Computed values

[r2SCAN] rhombohedral Ir₃NiB₃ in R3̄, #148: K_0 = 258 GPa
[r2SCAN+U] tetragonal CoSr₂Ge₂O₇ in P4̄2₁m, #113: K_0 = 85 GPa
[r2SCAN] tetragonal Al₂FeNb in P4/mmm, #123: K_0 = 147 GPa
[r2SCAN] tetragonal Al₂Fe₂YB in P4/mmm, #123: K_0 = 108 GPa
[r2SCAN] monoclinic Mo₃Ti₄ in Cm, #8: K_0 = 161 GPa
[r2SCAN] FeRhCu2 in I-4m2: K_0 = 188 GPa
[r2SCAN+rVV10] SrCaS2 in P4/mmm: K_0 = 58 GPa
[r2SCAN+rVV10] monoclinic C₁₂H₁₂N₂S₂ in P2₁, #4: K_0 = 12 GPa
[r2SCAN] orthorhombic Zn₄Pt₄Y₃ in Immm, #71: K_0 = 119 GPa
[r2SCAN] tetragonal Ru₂HfSc in P4/mmm, #123: K_0 = 180 GPa
[r2SCAN] tetragonal CuMnAs in P4/nmm, #129: K_0 = 86 GPa
[r2SCAN] tetragonal Sn₄ZnAg₃Sr₂ in P4̄m2, #115: K_0 = 57 GPa
[r2SCAN] LaNiPdSn2 in P4/nmm: K_0 = 101 GPa
[r2SCAN] orthorhombic Ga₆InMg₅ in Immm, #71: K_0 = 54 GPa
[r2SCAN] wurtzite MgO in P63mc: K_0 = 121 GPa; vs measured: MgO (periclase, Fm-3m): bulk modulus = 159.9 GPa (single crystal, 298 K, isothermal, ultrasonic interferometry)
[r2SCAN] tetragonal ordered Hf₀.₅Zr₀.₅TiP in I4mm, #107: K_0 = 162 GPa
[r2SCAN+rVV10] triclinic Mn₃GeS₇ in P1, #1: K_0 = 30 GPa
[r2SCAN] Heusler SnPd₂Y: K_0 = 118 GPa
[r2SCAN] Sc2Co2Al in Immm: K_0 = 113 GPa
[r2SCAN+rVV10] tetragonal CuBaSb in I4₁md, #109: K_0 = 51 GPa
[r2SCAN] tetragonal Pd₉ScY₂ in P4/mmm, #123: K_0 = 144 GPa
[r2SCAN] tetragonal Ga₂VTi₅ in P4̄m2, #115: K_0 = 120 GPa
[r2SCAN] orthorhombic Ir₃Rh₂Y₂B₄ in Fmmm, #69: K_0 = 221 GPa
[r2SCAN] tetragonal Al₅Co₂Zr in I4/mmm, #139: K_0 = 132 GPa